At the PBE0-D3(BJ)//ωB97X-D3(BJ) level, F-atom loss on electron ionization of gaseous IrHF3 (products: IrHF2⁺ + F + 2 e⁻) (remark: not checked against measurements) shows an Eth (thermochemical, 0 K) of 13.09 eV.